Computed values

At the r²SCAN level, Te at infinite dilution in rhombohedral TaTiC$_{2}$ in #166 shows a C-site substitutional solution enthalpy of Te of 6.21 eV, a solution energy of Te on the C site at saturation of 6.79 eV and a ΔV per Te-for-C substitution of 20.5 Å3.
At the r²SCAN level, Te at infinite dilution in AlNb$_{4}$C$_{3}$ MAX phase shows a C-site substitutional solution enthalpy of Te of 6.15 eV, a solution energy of Te on the C site at saturation of 6.85 eV and a ΔV per Te-for-C substitution of 19.0 Å3.